Simulation summary

DFT (PBE) run on PdNiGe2 [Pmn21], (100) surface, 3.6 Å film finished: average nearest-neighbor distance = 2.476 angstrom, vertical distance between the film's topmost and bottommost nuclei = 2.684 angstrom, minimum interatomic distance = 2.476 angstrom
DFT (PBE) run on orthorhombic TiPtGe2 (010) surface [Pmc21, orthorhombic], 6.5 Å slab finished: average nearest-neighbor distance = 2.528 angstrom, vertical distance between the film's topmost and bottommost nuclei = 4.785 angstrom, minimum interatomic distance = 2.459 angstrom
DFT (PBEsol) run on trigonal LaYO3 (11-20) surface [P3m1, trigonal], 5.7 Å slab finished: average nearest-neighbor distance = 2.195 angstrom, vertical distance between the film's topmost and bottommost nuclei = 4.403 angstrom, minimum interatomic distance = 2.053 angstrom
DFT (PBEsol) run on ZnS, slab cut parallel to the (10-10) plane, around 10 angstroms thick, outermost sulfur swapped out for selenium finished: average nearest-neighbor distance = 2.309 angstrom, thickness d from the bottommost to the topmost atom = 8.432 angstrom, distance from a substituent to the closest unsubstituted atom of the slab = 2.313 angstrom
r2SCAN meta-GGA run on orthorhombic HfSnO4 (010) surface [Pnc2, orthorhombic], 4.9 Å slab finished: average nearest-neighbor distance = 1.961 angstrom, vertical distance between the film's topmost and bottommost nuclei = 4.580 angstrom, minimum interatomic distance = 1.903 angstrom
DFT (PBEsol) run on orthorhombic Li3AuS2 (010) surface [Ibam, orthorhombic], 16.9 Å slab finished: average nearest-neighbor distance = 2.391 angstrom, vertical distance between the film's topmost and bottommost nuclei = 15.56 angstrom, minimum interatomic distance = 2.324 angstrom
DFT (PBE) run on rhombohedral GeSnSTe (11-20) surface [R3m, rhombohedral], 4.2 Å slab finished: average nearest-neighbor distance = 2.598 angstrom, vertical distance between the film's topmost and bottommost nuclei = 1.953 angstrom, minimum interatomic distance = 2.456 angstrom
r2SCAN meta-GGA run on ScBC [P63/mmc], (11-20) surface, 7.3 Å film finished: average nearest-neighbor distance = 1.903 angstrom, vertical distance between the film's topmost and bottommost nuclei = 6.389 angstrom, minimum interatomic distance = 1.584 angstrom
DFT (PBEsol) run on trigonal TaNb3Mo2 (11-20) surface [P-3m1, trigonal], 4.6 Å slab finished: average nearest-neighbor distance = 2.621 angstrom, vertical distance between the film's topmost and bottommost nuclei = 2.267 angstrom, minimum interatomic distance = 2.592 angstrom
DFT (PBEsol) run on NaInSe2 [R-3m], (11-20) surface, 6.0 Å film finished: average nearest-neighbor distance = 2.686 angstrom, vertical distance between the film's topmost and bottommost nuclei = 4.276 angstrom, minimum interatomic distance = 2.527 angstrom
DFT (PBE) run on rhombohedral HgZnS2 (11-20) surface [R3m, rhombohedral], 8.1 Å slab finished: average nearest-neighbor distance = 2.365 angstrom, vertical distance between the film's topmost and bottommost nuclei = 6.766 angstrom, minimum interatomic distance = 2.291 angstrom
DFT (PBEsol) run on PdAuSn2 [P-3m1], (11-20) surface, 4.2 Å film finished: average nearest-neighbor distance = 2.686 angstrom, vertical distance between the film's topmost and bottommost nuclei = 2.922 angstrom, minimum interatomic distance = 2.664 angstrom
PBE+D3(BJ) run on rhombohedral MnZnPCl [R3m, rhombohedral], 2D sheet, 2 monolayers (remark: not the ground state) finished: average nearest-neighbor distance = 2.355 angstrom, thickness d from the bottommost to the topmost atom = 10.03 angstrom, average spacing between adjacent layers = 6.581 angstrom
DFT (PBEsol) run on beta-Mg2P2O7 (110) surface [C2/m, monoclinic], 15.0 Å slab finished: average nearest-neighbor distance = 1.626 angstrom, vertical distance between the film's topmost and bottommost nuclei = 14.10 angstrom, minimum interatomic distance = 1.522 angstrom
DFT (PBEsol) run on rhombohedral MgSnN2 (11-20) surface [R3m, rhombohedral], 3.4 Å slab finished: average nearest-neighbor distance = 1.954 angstrom, vertical distance between the film's topmost and bottommost nuclei = 1.829 angstrom, minimum interatomic distance = 1.942 angstrom
DFT (PBE) run on WMoTe4, 2D sheet finished: average nearest-neighbor distance = 2.731 angstrom, thickness d from the bottommost to the topmost atom = 3.618 angstrom, cell parameter a = 3.548 angstrom, b lattice parameter = 6.145 angstrom, average bond length from Te to its 3 closest atoms = 2.733 angstrom
DFT (PBEsol) run on InGaPAs, slab cut parallel to the (11-20) plane, approximately 8 Å thick, indexed in the ordered unit cell, with Sb on the outermost As sites finished: average nearest-neighbor distance = 2.443 angstrom, thickness d from the bottommost to the topmost atom = 7.547 angstrom, distance from a substituent to the closest unsubstituted atom of the slab = 2.613 angstrom
DFT (PBE) run on monoclinic Mg3ZnO4 (010) surface [C2/m, monoclinic], 7.6 Å slab finished: average nearest-neighbor distance = 2.047 angstrom, vertical distance between the film's topmost and bottommost nuclei = 6.006 angstrom, minimum interatomic distance = 1.987 angstrom
DFT (PBE) run on trigonal K2TiF6 (10-10) surface [P-3m1, trigonal], 5.0 Å slab finished: average nearest-neighbor distance = 2.087 angstrom, vertical distance between the film's topmost and bottommost nuclei = 3.098 angstrom, minimum interatomic distance = 1.881 angstrom
DFT (PBEsol) run on delta′-Ti2N (110) surface [I41/amd, tetragonal], 4.4 Å slab finished: average nearest-neighbor distance = 1.953 angstrom, vertical distance between the film's topmost and bottommost nuclei = 2.826 angstrom, minimum interatomic distance = 1.916 angstrom
PBE+D3(BJ) run on monoclinic W2Se3S [Cm, monoclinic], 2D sheet, 1L nanosheet finished: average nearest-neighbor distance = 2.472 angstrom, thickness d from the bottommost to the topmost atom = 3.459 angstrom, cell parameter a = 6.503 angstrom, b lattice parameter = 11.27 angstrom
DFT (PBEsol) run on GaAl5N6, (10-10) film, about 9 Å thick ({11-20} on the underlying hexagonal axes), with In for the outermost Al finished: average nearest-neighbor distance = 1.931 angstrom, thickness d from the bottommost to the topmost atom = 8.379 angstrom, distance from a substituent to the closest unsubstituted atom of the slab = 2.113 angstrom
PBE+D3(BJ) run on hexagonal GaSe [P-6m2, hexagonal], 2D sheet, 3 monolayers finished: average nearest-neighbor distance = 2.468 angstrom, thickness d from the bottommost to the topmost atom = 20.72 angstrom, average spacing between adjacent layers = 7.945 angstrom
DFT (PBEsol) run on tetragonal RuCoPtNi (110) surface [P4mm, tetragonal], 5.6 Å slab finished: average nearest-neighbor distance = 2.491 angstrom, vertical distance between the film's topmost and bottommost nuclei = 3.766 angstrom, minimum interatomic distance = 2.436 angstrom